DFT results

Compound & Symmetry & Theory & Remark & Computed band gap [eV] & experimental value \\
\hline
La$_{2}$O$_{6}$S & I-42m & HSE06 & - & 6.73 & La2O6S (monoclinic, C2/c): band gap 5.3 eV \\
NpRh$_{2}$Li$_{3}$S$_{6}$ & C2/m & HSE06 & - & 1.19 & - \\
FeRhPt2 & Cmmm & r2SCAN & - & 0.00 & - \\
Ga$_{2}$Zn$_{7}$ & P-31m & r2SCAN & - & 0.00 & - \\
Be$_{4}$FrAs$_{3}$ & P4/mmm & r2SCAN & - & 0.96 & - \\
Zn$_{2}$NaK$_{3}$F$_{8}$ & P-3m1 & HSE06 & - & 7.09 & - \\
VLiCs$_{2}$Cl$_{6}$ & P-3m1 & HSE06 & - & 3.14 & - \\
AgHoSe$_{2}$ & P2$_{1}$2$_{1}$2$_{1}$ & HSE06 & 4f levels left out & 2.02 & - \\